Simulation summary

We ran r2SCAN+rVV10//rev-vdW-DF2 on the dissociation of adsorbed RuO₄ into adsorbed RuO₃ and O on Ru(101̄1) (remark: the same calculation in rev-vdW-DF2 missed its lab check; it probably has a faster way to split) and found that its barrier height from the adsorbed reactant to the transition state is 0.16 eV and its saddle-point energy with respect to the gaseous reactant is -6.86 eV. When the reaction H2* → 2 H* on Mo(321) precovered with 16.2 Si per nm² (1.11 nm² cell) is calculated with r2SCAN+rVV10//rev-vdW-DF2 (remark: the same calculation in rev-vdW-DF2 missed its lab check on clean surfaces' barriers), the barrier height from the adsorbed reactant to the transition state is 0.61 eV, the reverse Ea relative to isolated adsorbed products is 1.14 eV and the saddle-point energy with respect to the gaseous reactant is 0.54 eV.